DFT results

formula  symmetry  case  theory  remark  result
Pca2_1 Hf0.5Zr0.5O2 (001) slab in vacuum (6 cation layers)  -  Ps along c, interleaved Hf and Zr atomic layers, each surface carrying 4 H2O and the positive one donating 1 H⁺ to the negative one, counts per 26 Å² cell  r²SCAN+rVV10  not checked against measurements  ⟨M–O⟩ bond length of 2-coordinated O at the positive polar (P⁺) termination 2.01 Å; avg. Bader charge of O (CN = 2, +P surface) -1.29 e; mean bond length ⟨d⟩ between OH and its 2 cation neighbours on the face with positive bound charge 2.18 Å; mean net charge from Bader analysis of OH with 2 cation neighbours on the polarisation's positive face -0.69 e; mean Bader charge of H2O bound to no cations (at the polarization's positive face) 0.00 e
GaN(0001) with adsorbed H  -  reaction GaCH3(g) + H* → GaH(CH3)* (insertion in a surface bond) at a surface Ga atom, three-quarters of the surface atoms H-terminated, A = 1.05 nm² per cell  r²SCAN+rVV10  -  zero-point vibrational contribution to the activation energy out of the adsorbed precursor state -0.03 eV; zero-point energy correction to the transition-state energy relative to the separated reactants 0.07 eV; zero-point energy correction to the adsorption energy before reaction 0.10 eV
amorphous indium zinc oxide with an atomic In:Zn ratio of 2:1  -  O atom (bonded to 3 In; 1.96 Å from the defect) at an O vacancy (charge +2; the missing O was bonded to 3 In; nearest metals In at 2.2 Å, In at 2.2 Å, In at 2.8 Å, In at 3.3 Å and In at 3.6 Å)  LAK on r²SCAN geometries  such values missed their lab check; a learned potential made the glass; includes a lasting rearrangement of the glass  nuclear quadrupole coupling constant C_Q of ¹⁷O 5.45 MHz
transition state of the gas-phase reaction Hf(N(CH3)2)4 + cyclo[CH2SiH2CH2SiH2] → Hf(CH2SiH2CH2SiH2N(CH3)2)(N(CH3)2)3  -  singlet path; second reactant: a molecular model of a carbosilane ring of two Si; surface modeled: a low-k organosilicate  ωB97X-D3(BJ)  another of the model's groups binds in the highest saddle, which may lie too low  breaking Hf–N bond length 2.31 Å; bond order (Mayer) of the Hf–N bond undergoing cleavage 0.40; breaking Si–C bond length 2.14 Å; bond order (Mayer) of the Si–C bond undergoing cleavage 0.66; bond-forming Hf···C distance 2.57 Å; Mayer bond order of the forming Hf-C bond 0.35
gaseous TaMe2  -  -  PBE0-D3(BJ)  a ground state's spin is unsure  μ 0.17 D; HOMO level -4.99 eV; computed HOMO-LUMO separation 3.31 eV; E_ZPE 173.5 kJ mol⁻¹; S°_298 336 J/(mol K); ω of the strongest IR band (harmonic) 1148 1/cm
initially bare Ni(100), after adsorbing 1.0 S per nm²  -  reaction 1/2 S2(g) → S(surface), 0.96 nm² cell  r²SCAN+rVV10  this method missed its lab check  avg. reaction energy, zero to current coverage -3.76 eV
ruthenium  P6_3/mmc  Zn substituting for Ru at the I2 intrinsic stacking fault on (0001)  r2SCAN  -  Bader charge of Zn at the site nearest the fault plane 0.31 e; d_min(Zn–X) at the site nearest the fault plane, X = any neighboring atom 2.707 Å; QTAIM charge of Zn at a site remote from the fault 0.32 e; nearest-neighbor distance of Zn far from the fault 2.669 Å; defect relaxation volume away from the fault, in the bulk-like region 0.4 Å³
pristine Cu(111)  -  NH3 adsorbed on a full inhibitor layer of acetylacetone (enol) (bound by Hacac → C5H7O2* + ½ H2; 2.7 per nm²), 1.48 nm² supercell  transition-state theory on r²SCAN+rVV10  this method missed its lab check on layers' densities and losses; includes a rearrangement of the surface  molecular desorption activation energy from the local Arrhenius slope at 250 °C 0.55 eV; log10 of the attempt frequency for molecular desorption in s⁻¹ at 250 °C 16.7; base-10 logarithm of the rate constant for desorption of the intact molecule in s⁻¹ at 150 °C 10.0; base-10 logarithm of the rate constant for desorption of the intact molecule in s⁻¹ at 250 °C 11.3; base-10 logarithm of the rate constant for desorption of the intact molecule in s⁻¹ at 350 °C 12.2; base-10 logarithm of the rate constant for desorption of the intact molecule in s⁻¹ at 450 °C 12.8
the gas-phase dissociation WCl5(OMe2)⁻ → WCl4(OMe2)⁻ + Cl  -  -  ωB97M-V//ωB97X-D3(BJ)  not checked against measurements; far from the other functionals  reaction energy for dissociation at 0 K 3.94 eV
process HNiPr2(g) + e⁻ → (CH3)2CHNHCH(CH2)CH3⁺(g, rearranged) + H(g) + 2e⁻  -  parent molecule: diisopropylamine  B2GP-PLYP-D3(BJ)//ωB97X-D3(BJ)  this method's mean absolute error is over its lab check's limit  Eth (thermochemical, 0 K) 8.48 eV
an isolated pair of neutral N and Si atoms  -  lowest electronic state found, head-on collision, by centre-of-mass energy  scalar-relativistic Hartree-Fock  not checked against measurements; the basis may hold a barely bound electron too tightly  minimum interatomic separation R_min in a collision at 3000 eV 0.1749 Å
alpha-alumina  R-3c  Au interstitial defect (Au(i)), net magnetization 0 μB (q = +1), 1 μB (q = 0), metastable geometry for q = +1  DD-r²SCAN  one charge is never the lowest (negative U); such values missed their lab check  spectral width of the emission at T = 0 K (e⁻ capture, initial q = +1) 0.63 eV; emission FWHM at 0 K for hole capture in charge state 0 0.61 eV